{"compound": "MgCdSeS", "space_group": "Pmm2", "system": "-2.25% biaxial strain in the (001) plane", "method": "DFT-HSE06", "lowest optical phonon at the zone centre (negative if imaginary) [cm⁻¹]": 29.54}
{"compound": "triclinic Cd2Mg3ZnS6", "space_group": "P1, triclinic", "method": "DFT-HSE06", "formation energy [eV/atom]": -1.21}
{"compound": "rhombohedral Be3MgSeTe3", "space_group": "R3m, rhombohedral", "system": "under uniaxial strain of -2.4% in the [0001] direction, other dimensions fixed", "method": "DFT-HSE06", "lowest optical phonon at the zone centre (negative if imaginary) [cm⁻¹]": 36.49}
{"compound": "RbYTe2", "space_group": "P-3m1", "method": "DFT-PBEsol", "formation energy [eV/atom]": -1.37}